Simulation summary

bare Ni(111), ordered monolayer of the thiol C12H26S (R-SH → RS* + ½ H2, R = dodecyl), 3.85 molecules per nm², 1 per cell
functional: optB88-vdW on rev-vdW-DF2 geometries
remark: not checked against measurements; uncertain by about 0.2 μB
coating-induced spin moment change of the ferromagnetic slab: -0.4 μB per molecule